Computed values

Compound & Space group & System & Theory & Remark & Result \\
\hline
trigonal WSi$_{2}$C$_{3}$ & P3m1 & tin substituting for carbon (Sn$_{C}$) (next to 1 Si and 3 W), 8.33% Sn doping & WC & doubtful: the cells may differ in a second way, such as a distortion that only some of them made, so their differences needn't come from the stated change & N(E) within ~0.4 eV of E$_{F}$ 0.251 states/eV per atom \\
Ca2AgGa5 & Cmcm & - & PBEsol & - & N(E) within ~0.4 eV of E$_{F}$ 0.316 states/eV per atom; polycrystalline shear modulus in the Voigt-Reuss-Hill approximation 34.07 GPa; E$_{Hill}$ 85.75 GPa; polycrystalline Poisson's ratio ν (Hill average) 0.259; longitudinal wave speed c$_{L}$ in a polycrystal 4.346 km/s; S-wave velocity of the polycrystalline material 2.480 km/s \\
tetragonal Sc$_{3}$Ru$_{4}$Si & P4/mmm & neutral vacant scandium site (Va$_{Sc}$) (14-fold site), supercell size: 32 atoms & PBEsol & - & N(E) within ~0.4 eV of E$_{F}$ 0.826 states/eV per atom \\
monoclinic NbPtGe & P2$_{1}$/m & - & PBEsol & - & N(E) within ~0.4 eV of E$_{F}$ 0.635 states/eV per atom \\
monoclinic ZrNi$_{2}$Al$_{5}$ & C2/m & - & r²SCAN & - & N(E) within ~0.4 eV of E$_{F}$ 0.287 states/eV per atom \\
trigonal ordered Ta$_{0.5}$Nb$_{0.5}$N & P$\bar{3}$m1 & neutral nitrogen self-interstitial (N$_{i}$), supercell size: 36 atoms & PBEsol & - & N(E) within ~0.4 eV of E$_{F}$ 0.327 states/eV per atom \\
LaCu2Sb2 & Cmme & Bi substituting for Sb (4-fold site), 1 in 12 & PBEsol & - & N(E) within ~0.4 eV of E$_{F}$ 0.308 states/eV per atom \\
tetragonal TaPd$_{9}$Sb$_{2}$ & P4/mmm & neutral vacant antimony site (Va$_{Sb}$), supercell size: 24 atoms & r2SCAN+SOC & - & N(E) within ~0.4 eV of E$_{F}$ 0.414 states/eV per atom \\